{"compound": "yttrium platinum germanide (YPtGe)", "space_group": "#44", "method": "GGA-PBEsol", "calculated energy band gap [eV]": 0.00}
{"compound": "vanadium technetium germanide (VTc2Ge)", "space_group": "#225", "method": "r²SCAN", "shear modulus G [GPa]": 112, "E-modulus [GPa]": 295}
{"compound": "KNaMnO2", "space_group": "Cccm", "method": "r²SCAN", "magnetization M [μB per atom]": 0.00}
{"compound": "BiCuS2", "space_group": "Pnma", "method": "HSE", "calculated Eg^dir [eV]": 1.49, "measured": "band gap = 1.65 eV (approximate value)"}